DFT results

Compound; Symmetry; experiment; Method; Theoretical bandgap energy [eV]
Ba6BiB3S12; P21/c, #14; -; HSEsol; 3.4
1T-PtS2; -; band gap = 0.95 eV; HSE06+D3; 0.7